Simulation summary

AlAg5 (space group Cmmm, No. 65); PET-OMat-S (machine-learned potential); formation energy: -0.05 eV/atom
Al2SSe2 (space group P-3m1, No. 164); rev-vdW-DF2; shear modulus (Hill average): 18.45 GPa; Young's modulus (Hill average): 47.89 GPa; elastic constant C11: 124.4 GPa; elastic constant C12: 48.28 GPa; elastic constant C13: 9.15 GPa